DFT results

PBEsol run on KHF (space group C2/m) finished: calculated band gap = 6.32 eV
SevenNet-0 (machine-learned potential) run on HgNaRbF6 (space group P312), on the lattice of CsNaHgF6 finished: lowest ω_opt(Γ) (< 0 if imaginary) = 56.53 cm^-1
PBEsol run on ordered AlP0.4As0.6 (space group I-4m2), -2% biaxial strain in the (110) plane (remark: without LO-TO splitting) finished: ω_max(Γ) = 445 cm^-1
r2SCAN run on La2AsTe (space group P4/mmm) finished: E_f = -1.84 eV/atom
LDA run on LiTlO (space group R-3m) finished: VRH shear modulus G = 25.46 GPa, Young's modulus (Voigt–Reuss–Hill average) = 64.28 GPa, second-order elastic constant C11 = 97.33 GPa, second-order elastic constant C12 = 36.31 GPa, second-order elastic constant C13 = 22.42 GPa
HISS run on Ca2Pt3Si (space group R-3m) finished: N(E) within ~0.2 eV of E_F = 0.232 states/eV per atom
r2SCAN run on In3Al2As4Sb (space group Imm2) finished: cell volume per atom = 27.3 Å³/atom
PBEsol run on GaTi3 (space group Pmmn) finished: e-ph coupling constant = 0.461, electron MFP at 300 K = 2.374 nm
LDA run on Nb3HfS6Te2 (space group P3m1) finished: N(E) within ~0.4 eV of E_F = 0.637 states/eV per atom
PET-MAD-S 1.6 (machine-learned potential) run on SrCaAl (space group P4/nmm) finished: E_f = -0.12 eV/atom
PET-OMat-S (machine-learned potential) run on Zr3Ni2Ga (space group P4/mmm) finished: lowest ω_opt(Γ) (< 0 if imaginary) = 57.62 cm^-1
HSE06 run on ScFe2MoN (space group P4/mmm) finished: net spin moment = 0.00 μ_B/atom
r2SCAN run on SrSn4Se2S3 (space group Immm), on the lattice of SrPb4Se2S3 (remark: without LO-TO splitting) finished: ω_max(Γ) = 199 cm^-1
r2SCAN run on PoGa2S4 (space group I4/m) finished: CBM effective mass = 0.39 m0
RPA@r2SCAN run on CsCl-type ReTi finished: E_f = -0.35 eV/atom
PBEsol run on TiZnN2 (space group P3m1) finished: Γ-point frequency of the computational cell's topmost phonon branch = 698.8 cm^-1
EAM (force field) run on TaTi5 (space group P-1) finished: incompressibility = 119 GPa
PBEsol run on CuAgYLa (space group P4mm) finished: direction-averaged ρλ = 11.98 10⁻¹⁶ Ω m², ρλ figure of merit for basal-plane transport = 10.27 10⁻¹⁶ Ω m², ρ × λ parallel to the c axis = 17.97 10⁻¹⁶ Ω m², ν (Hill average) = 0.351, v_L (polycrystal) = 3.648 km/s, isotropic aggregate V_S = 1.746 km/s
WC run on LiK2BiCl6 (space group R3) finished: cell volume per atom = 27.7 Å³/atom
r2SCAN run on Al2In4NSb5 (space group Pm) finished: N(E) within ~0.4 eV of E_F = 0.141 states/eV per atom
PBEsol run on Cu5Sb (space group C2/m) finished: incompressibility = 135 GPa
rVV10 run on CuSi2 (space group P4/mmm) finished: E_f = 0.35 eV/atom
LDA+U run on TiBaP2O8 (space group P-3m1) (remark: doubtful) finished: reciprocal of the direction-averaged inverse hole effective mass = 2.700 m0
PET-OMat-S (machine-learned potential) run on NbCd3 (space group Pm-3m) finished: lowest ω_opt(Γ) (< 0 if imaginary) = 96.83 cm^-1
HSE06 run on Al2SrTe4 (space group I422), on the lattice of CaAl2Te4 finished: calculated direct band gap = 2.300 eV
PBEsol run on Ni2LaMgP2 (space group P-3m1) finished: incompressibility = 124 GPa
MS1 run on CuRhAg2 (space group P4mm), on the lattice of Ir2RhCu finished: N(E) within ~0.2 eV of E_F = 0.902 states/eV per atom, ⟨v_F⟩ = 3.254 10⁵ m/s
PBEsol run on YLa2Ge (space group P4/mmm) finished: cell volume per atom = 26.5 Å³/atom
PBEsol run on Nb2Hf2CN2 (space group Imm2) finished: incompressibility = 253 GPa
PBEsol run on AlGa5P4As2 (space group P3m1), +2% uniaxial strain along [11-20] finished: lowest ω_opt(Γ) (< 0 if imaginary) = 40.87 cm^-1
vdW-DF3-opt1 run on Zn5SSe3Te (space group R3m) finished: cell volume per atom = 22.9 Å³/atom
GFN1-xTB (tight binding) run on Al3P2As (space group P3m1) finished: cell volume per atom = 21.5 Å³/atom